Calculated properties

SiI4 (space group Pa-3) / BEEF-vdW / calculated E_g: 2.80 eV